Simulation summary

Task: estimate the DFT-r2SCAN result for HfTaC2 in R-3m.
Answer: theoretical density 13.58 g/cc, decomposition energy (negative if stable) -13 meV/atom, cohesive energy of the solid 8.32 eV/atom and DOS at the Fermi level 0.27 per eV per atom
When Ta0.5Hf0.5C (alloy, rock salt, Fm-3m) is measured, the density is 13.6 g/cm³ (X-ray diffraction).

Task: estimate the r2SCAN+U+rVV10 result for CrOF in Pmn21.
Answer: incompressibility 178 GPa

Task: estimate the DFT-r2SCAN result for the (121) surface of YMoFe11 in Imm2.
Answer: surface energy 2.28 J/m^2

Task: estimate the AFQMC on cohesion (against r2SCAN) result for Ca2ZnN2 in I4/mmm.
Answer: AFQMC correction to the cohesive energy -0.19 eV/atom

Task: estimate the r2SCAN+rVV10 result for the (001) surface of AgTaF6 in P42/mcm (remark: perhaps lowered by a distortion).
Answer: surface energy 0.30 J/m^2

Q: What does a photovoltaic cell's simulation (drift-diffusion from r2SCAN+rVV10 and HSE06, with an input set by hand) give for orthorhombic ZnSnN2 in Pna2_1 (light: lamp, lifetime: 1, gap: HSE06, bands: semilocal, shift: -0.14) (remark: with an input set by hand)?
A: The power conversion efficiency under lamp illumination is 12.4 %, the open-circuit photovoltage under lamp light is 0.40 V, the Isc per watt of incident lamp light is 465 mA/W and the fill factor under lamp illumination is 66 %.

Q: What does DFT-HSE06 give for Na2HgGeSe4 in I-4?
A: The calculated band gap Eg is 2.15 eV.

Task: estimate the DFT-HSE06 result for Ca8As5Br in I-4.
Answer: calculated Eg (direct) 2.10 eV

Q: What does DFT-r2SCAN give for Ra4Hf3O10 in I4/mmm?
A: The magnetic moment per atom is 0.00 μB/atom.

Q: What does DFT-r2SCAN give for BaCd2Cl6 in P-31m?
A: The calculated band gap Eg is 4.64 eV.

Q: What does spin-polarised G₀W₀@HSE06 give for Ti2VO4 in C2/c (start: HSE06)?
A: The onset of empty d states above EC in HSE06-based G0W0 is 0.00 eV.

Task: estimate the DFT-r2SCAN result for KTlSe3 in Cmc2_1.
Answer: incompressibility 20 GPa